Computed values

one O atom on free-standing monolayer h-BN with a vacancy cluster of one N and its three nearest neighbours, at the TS for diffusion through the layer by r²SCAN+rVV10 (remark: bonds of the sheet break open) => calculated Γ-point band gap (68-atom sheet supercell) 0.91 eV
one HCl molecule on free-standing monolayer h-BN with a 16-atom hole (four rings, fused as in pyrene) whose 10 rim atoms each carry one H, the relaxed defect's two sides differ, and one is called the upper, in its physisorption well on the upper side by HSE06-D3(BJ) on r²SCAN+rVV10 geometries => calculated Γ-point band gap (122-atom sheet supercell) 5.64 eV
one Se atom on free-standing single-layer 1H-MoS2 bearing one top-face O-for-S substitution, landing geometry for approach from above by HSE06-D3(BJ) on r²SCAN+rVV10 geometries => calculated Γ-point band gap (81-atom sheet supercell) 1.97 eV
one Se atom on a free-standing hexagonal BN monolayer with one N atom and its three nearest neighbours removed and each of the 6 pore-edge atoms saturated by one H, where the atom lands by HSE06-D3(BJ) on r²SCAN+rVV10 geometries => calculated Γ-point band gap (74-atom sheet supercell) 3.72 eV